Computed values

rev-vdW-DF2 gives Al(CH3CH(CH2)CH3)2(CH2CHCH2) adsorbed on Al-terminated Ni2Al3(10-11) (remark: this method missed its lab check on binding energies; some starts fell apart, so it may be short-lived) a harmonic free energy of adsorption at 10 Pa and 200 °C of -0.96 eV, a harmonic free energy of adsorption at 10 Pa and 300 °C of -0.64 eV and a harmonic free energy of adsorption at 10 Pa and 400 °C of -0.32 eV.